{"compound": "Nb3Si2(110)/α-W(110), lattice match 3", "method": "r²SCAN+rVV10", "work of separation (WoS) [J m⁻²]": 4.84, "minimum distance across the interface d_min [Å]": 2.42, "contact potential difference [eV]": -0.436}
{"compound": "R-3m TlBiTe2(0001) on P63mc BeO(10-10), fit 2", "method": "r²SCAN+rVV10 with HSE06 band edges", "valence band step from BeO to TlBiTe2 [eV]": 4.25, "conduction band step from BeO to TlBiTe2 [eV]": -5.14}
{"compound": "Cmce Ga(111) on C2/m Ni3Sn4(20-1)", "method": "r²SCAN+rVV10", "work of separation (WoS) [J m⁻²]": 2.08, "minimum distance across the interface d_min [Å]": 2.35, "contact potential difference [eV]": -0.243}
{"compound": "CaI2 on ZrSe2", "method": "r²SCAN+rVV10", "binding energy per unit area [meV/Å²]": 9.98, "van der Waals gap [Å]": 3.61, "interface dipole (ID) [eV]": -0.134}
{"compound": "α-W(111)/Ba4Sb2O(001)", "method": "r²SCAN+rVV10", "minimum distance across the interface d_min [Å]": 2.89, "dipole-induced potential shift at the interface [eV]": 1.81}
{"compound": "film of rhodium(111) on lithium carbonate (001)", "method": "r²SCAN+rVV10", "remark": "this method failed a lab check: a work of adhesion's change between two substrates", "interfacial cleavage energy [J m⁻²]": 0.510, "adhesion work (no more than twice the surface energy of the metal) [J m⁻²]": 0.511, "contact angle (CA) [°]": 144}
{"compound": "Cu3Sn(001)/tungsten carbide (10-10)", "method": "r²SCAN+rVV10", "work of separation (WoS) [J m⁻²]": 2.47, "minimum distance across the interface d_min [Å]": 1.97, "contact potential difference [eV]": -0.914}
{"compound": "platinum dioxide (100)/Ba3P4(100)", "method": "r²SCAN+rVV10", "work of separation (WoS) [J m⁻²]": 2.90, "minimum distance across the interface d_min [Å]": 1.61, "dipole-induced potential shift at the interface [eV]": 2.93}
{"compound": "F-43m Li2AgSb(110) on I-42d CuGaS2(101)", "method": "r²SCAN+rVV10", "work of separation (WoS) [J m⁻²]": 0.946, "minimum distance across the interface d_min [Å]": 2.25, "dipole-induced potential shift at the interface [eV]": -1.30}
{"compound": "SrNbO3(010) contact to tetragonal zirconia(001), lattice match 2", "method": "r²SCAN+rVV10 with HSE06 band edges", "remark": "this method failed a lab check: a barrier's change between two metals on one substrate", "φBn [eV]": 0.860, "φBp [eV]": 4.83}
{"compound": "film of cerium(001) on tantalum hemicarbide (01−12)", "method": "r²SCAN+rVV10", "interfacial cleavage energy [J m⁻²]": 3.38, "adhesion work (no more than twice the surface energy of the metal) [J m⁻²]": 2.92, "contact angle (CA) [°]": 0, "interlayer distance at the interface [Å]": 1.90}
{"compound": "monolayer zirconium disulfide on a tungsten(110) electrode", "method": "r²SCAN+rVV10", "remark": "the sheet didn't stay whole", "unrelaxed interfacial cleavage energy [J m⁻²]": 2.71, "equilibrium interlayer distance deq [Å]": 2.00, "work function Φ of the contact [eV]": 4.87, "vacuum level change (sheet-covered minus bare surface) [eV]": 0.0580}
{"compound": "BaGe2Mg3", "space_group": "C2/m", "method": "r²SCAN", "enthalpy of formation [eV per atom]": -0.46}
{"compound": "Br dissolved in Pt at 650 K", "method": "r²SCAN", "E_seg,min [eV]": -1.49, "volume misfit of the solute atom [Å3]": 5.98}
{"compound": "F-43m TiPtSn(100) on I-42d CdSiAs2(101)", "method": "r²SCAN+rVV10 with HSE06 band edges", "valence band step from CdSiAs2 to TiPtSn [eV]": 0.0444, "conduction band step from CdSiAs2 to TiPtSn [eV]": -0.204}
{"compound": "LiTa3O8(110)/dicalcium silicide (011), lattice match 2", "method": "r²SCAN+rVV10 with HSE06 band edges", "valence band step from Ca2Si to LiTa3O8 [eV]": -4.65, "conduction band step from Ca2Si to LiTa3O8 [eV]": -0.422}